First-principles data

Compound; Symmetry; Theory; Remark; Mixing enthalpy with respect to P4/mmm BaSrTi2O6 and P4/mmm BaCaTi2O6 [meV/atom]
Ba2SrCaTi4O12; I4/mmm, no. 139; rigid-ion Morse (force field); doubtful: the cell and its end members may not have kept one structure; 1.692